compound	system	functional	remark	thermochemical threshold energy at 0 K [eV]
the gas-phase dissociative ionization e⁻ + ZrCl3(OEt) → ZrCl2(OEt) + Cl⁺ + 2 e⁻	-	B2GP-PLYP-D3(BJ)//ωB97X-D3(BJ)	not checked against measurements	17.93
gas-phase dissociative electron attachment e⁻ + nOctSH → CH3CH2CH2CH2CH2CH2CH2 + CH2SH⁻	parent molecule: 1-octanethiol	B2GP-PLYP-D3(BJ)//ωB97X-D3(BJ)	not checked against measurements	2.97
SiH2Cl + I⁻ channel of DEA to gaseous SiH2ClI	-	B2GP-PLYP-D3(BJ)//ωB97X-D3(BJ)	not checked against measurements	0.22
the gas-phase dissociative ionization e⁻ + tBuF → CH3CFCH3 + CH3⁺ + 2 e⁻	parent molecule: tert-butyl fluoride	ωB97M-V//ωB97X-D3(BJ)	-	13.56
gas-phase ion-pair formation e⁻ + BCl(NMe2) → BCl⁻ + NMe2⁺ + e⁻	-	CCSD(T)//ωB97X-D3(BJ)	not checked against measurements; a ground state's spin is unsure; the ion is taken intact, though it has a lower isomer	12.64
the gas-phase dissociative ionization e⁻ + NbO2Br → NbO2⁺ + Br + 2 e⁻	-	ωB97M-V//ωB97X-D3(BJ)	not checked against measurements	11.82
the gas-phase ion-pair formation e⁻ + NSi2H6 → SiH3NSiH2⁺ + H⁻ + e⁻	parent molecule: disilylaminyl radical	PBE0-D3(BJ)//ωB97X-D3(BJ)	not checked against measurements	9.91
the gas-phase dissociative electron attachment e⁻ + Hacnac → CH3NHC(CH3)CHCO⁻ + CH3	parent molecule: 4-methylamino-3-penten-2-one	CCSD(T)//ωB97X-D3(BJ)	not checked against measurements; a ground state's spin is unsure	3.47